First-principles data

Crystal & Space group & System & Functional & Result & expt. \\
\hline
V$_{3}$Te$_{2}$Se & Pmmn, no. 59 & - & r²SCAN+rVV10 & volumetric mass density 5.59 g/cm^3; E$_{compound}$ − E$_{competing}$ phases 334 meV atom⁻¹; cohesion energy 4.19 eV per atom & - \\
H4Si9O16 & I-4 & - & r²SCAN+rVV10 & volumetric mass density 1.93 g/cm^3; E$_{compound}$ − E$_{competing}$ phases 52 meV atom⁻¹; cohesion energy 5.87 eV per atom & - \\
Tl3GaSb4 & I-43m & - & r²SCAN+rVV10 & volumetric mass density 8.75 g/cm^3; E$_{compound}$ − E$_{competing}$ phases 222 meV atom⁻¹; cohesion energy 2.51 eV per atom; DOS at E$_{F}$ 0.53 per eV per atom & - \\
Rb$_{2}$SrBeH$_{6}$ & Pmc2$_{1}$, no. 26 & - & DFT (r2SCAN) & volumetric mass density 2.61 g/cm^3; E$_{compound}$ − E$_{competing}$ phases 72 meV atom⁻¹; cohesion energy 2.50 eV per atom & - \\
MoRuBa3LiO9 & P-3m1 & - & r²SCAN+U+rVV10 & volumetric mass density 6.14 g/cm^3; E$_{compound}$ − E$_{competing}$ phases -14 meV atom⁻¹ & - \\
Ca$_{3}$YAlSb$_{4}$ & Pnma, no. 62 & no spin & DFT (r2SCAN) & volumetric mass density 4.43 g/cm^3; cohesion energy 3.74 eV per atom & - \\
SbTeI & P3m1 & - & r²SCAN+rVV10 & volumetric mass density 5.72 g/cm^3; E$_{compound}$ − E$_{competing}$ phases -27 meV atom⁻¹; cohesion energy 2.51 eV per atom & SbTeI (orthorhombic): density 5.96 g/cm³ (X-ray density) \\
Ti$_{2}$NbGa & Fm$\bar{3}$m, no. 225 & - & DFT (r2SCAN) & volumetric mass density 6.57 g/cm^3; cohesion energy 4.94 eV per atom; DOS at E$_{F}$ 0.747 per eV per atom & - \\